{"compound": "I3 La1", "space_group": "R-3", "system": "2D slab, thickness 1 layer", "method": "vdW-DF-cx", "ionization energy [eV]": 6.75}
{"compound": "Hg2 S3 Se1 Zn2", "space_group": "Pmm2", "system": "S_Se[0] center, 32 atoms/cell", "method": "GGA-PBE", "average outward displacement of the defect's nearest neighbors [Å]": -0.086, "largest displacement of a host atom [Å]": 0.105}
{"compound": "Ge1 O8 Si3", "space_group": "Cmmm", "system": "V_O[0] center (site 3 of 3), relative to the pure elements, supercell of 24 atoms", "method": "SevenNet-0+D3(BJ) (machine-learned potential)", "defect formation enthalpy ΔH_f [eV]": 7.14}
{"compound": "BiSbSe3", "system": "As substituting for Bi in a sheet, 1 in 7", "method": "HSE06@PBE", "computed widest band gap in the vicinity of the Fermi level [eV]": 1.174, "computed HOMO-LUMO gap [eV]": 1.174}